Simulation summary

Crystal & Space group & Case & Method & Remark & Result \\
\hline
amorphous Ga-Zn-O with Ga:Zn = 5:1 & - & O atom (neighbours Ga at 1.84 Å (which has 4 O), Ga at 1.93 Å (5 O), Zn at 1.97 Å (4 O)), defect-free quenched configuration #4 & r²SCAN ΔSCF & not checked against measurements; a learned potential made the glass & ΔBE(O 1s) relative to the O mean in the defect-free film -0.33 eV \\
w-AlN & - & substitutional sulfur on the nitrogen site (SN), charge 0, spin 1/2, about Cs symmetry, nucleus: Al with 4 N at 1.86 to 1.90 Å, 4.99 Å from the atom with the most spin, mean of 2 alike & PBEsol on HSE06 geometries & - & Voronoi spin population of the atom 0.012 electrons \\
aqueous cleavage of the Si-H bond of Si(OH)-H on an edge of a ten-atom cage cut from silicon and capped with H, as on a (100) face (a cluster model of silicon) by HF2⁻ with NH4⁺ & - & 3 more waters included explicitly, 1 mol dm⁻³ etchant with its components already associated, proceeds associatively, not by the lowest path found & ωB97M-V/SMD//B3LYP-D4 & this method missed its lab check; rough, as a constrained structure stands in for a saddle & free energy of activation ΔG$_{act}$ (25 °C, max. rise from reactants or any prior minimum) 99.4 kJ/mol \\
interstitial Ir in Si-rich a-SiN:H (13 at.% H) & - & in the +3 charge state, mean over the most stable site of each cell & r2SCAN & the glass is a bond-switching model & total spin magnetic moment 0.0 Bohr magnetons \\
amorphous In-Zn oxide (In:Zn = 1:2) & - & Zn atom (bonded to 4 O; to 5 O without the defect; 2.98 Å from the defect) at interstitial H (charge +1; as a hydroxyl; nearest metals Zn at 2.3 Å, In at 2.7 Å, Zn at 2.8 Å, In at 2.9 Å and Zn at 3.0 Å) & r2SCAN & such values missed their lab check; a learned potential made the glass; includes a lasting rearrangement of the glass & QCC C_Q for Zn-67 12.9 MHz; η$_{Q}$ 0.42 \\
Ge (Fd-3m) with Ti on 1.56% of the Ge sites (6.8×10²⁰ cm⁻³) & - & periodic array of neutral dopants, at the undoped r2SCAN lattice, no spin-orbit coupling, conduction band edge taken at L & HSE06 on r²SCAN geometries & not checked against measurements & impurity scattering potential for electrons (rms matrix element times cell volume) at q = 0.96 Å⁻¹ and 0.02 eV from the conduction band edge 93 eV Å³ \\
wurtzite GaN & P63mc & Mn on Ga's site next to interstitial N, charge +1, spin 2, about Cs symmetry, nucleus: Ga with 4 N at 1.89 to 1.91 Å, 3.54 Å from the atom with the most spin & DD-PBE0 on HSE06 geometries & a state with opposed spins is lower; not HSE06's ground state; the isotropic part lacks core polarization & isotropic hf interaction constant a of ⁶⁹Ga -12.5 MHz; anisotropic part (A∥ − a$_{iso}$)/2 of the ⁶⁹Ga hyperfine interaction -1.08 MHz \\
substitutionally Re-doped HfS$_{2}$ (P-3m1, 2.08% of Hf sites, 3.1×10²⁰ cm⁻³) & - & bulk layered material, ordered neutral dopants, lattice constants fixed at pristine r2SCAN+rVV10 values, SOC neglected & LAK on r²SCAN+rVV10 geometries & not checked against measurements & doped-to-undoped conduction band velocity ratio at the filling level for one electron per dopant, corrected for supercell band folding 0.95; Bloch spectral weight of the unfolded CB where E$_{F}$ would lie if each dopant donated one electron 73 %; relative Re weight in conduction-band states at the one-electron-per-dopant filling level 13 %; projection of the pristine host conduction band onto the atom the dopant replaces, at the Fermi energy assuming one electron per dopant 1.7 % \\
cubic ZnTe & - & interstitial hydrogen (H$_{i}$), net spin moment: 0 μB for charge +1, 1 μB for charge 0 & r2SCAN & one charge is never the lowest (negative U); such values missed their lab check & E$_{rel}$ (q = +1, from the q = 0 geometry) 0.62 eV; Huang–Rhys S of the final charge state +1 after a vertical transition at the geometry of charge state 0 31; effective vibrational quantum ħΩ at charge +1 along the generalized coordinate Q between charge states +1 and 0 19 meV; E$_{rel}$ (q = 0, from the q = +1 geometry) 0.64 eV; Huang–Rhys S of the final charge state 0 after a vertical transition at the geometry of charge state +1 33; effective vibrational quantum ħΩ at charge 0 along the generalized coordinate Q between charge states +1 and 0 19 meV \\
Fe-doped wurtzite GaN with Fe on 8.33% of cation sites & - & 0 GPa, one Ga$_{44}$Fe$_{4}$N$_{48}$ quasirandom supercell, lowest of the unconstrained ferroelectric switching paths found, 48 formula units & HSE06 on r²SCAN+rVV10 geometries & - & calculated bandgap (at the transition state) 2.90 eV \\
corundum (Al$_{2}$O$_{3}$) & - & substitutional manganese on the aluminum site (MnAl), charge 0, spin 2, about C1 symmetry, nucleus: Al with 6 O at 1.85 to 1.97 Å, 2.81 Å from the atom with the most spin & r²SCAN on HSE06 geometries & the sign means little, as η is near 1 & ²⁷Al C$_{Q}$ 1.72 MHz \\
amorphous In-Ga-O with In:Ga = 1:1 & - & In atom (bonded to 5 O; 3.83 Å from the defect) at an O vacancy holding one H (charge -1; as H on metal; the missing O was bonded to 4 In; nearest metals In at 2.0 Å, In at 2.1 Å, In at 2.3 Å, In at 2.4 Å and In at 3.8 Å) & r2SCAN & not checked against measurements; a learned potential made the glass; it may ionize in a larger cell; metals trap two of the electrons, and in HSE06 such forms are almost never as stable as charge +1; without the cell's charged background, about 0.2 eV higher per unit of positive charge; with the core hole its sign may differ & ΔE$_{B}$(In 1s, initial state) with respect to the pristine-film In average -0.22 eV; ΔE$_{B}$(In 1s, initial state) with respect to the same site in the defect-free cell -0.08 eV \\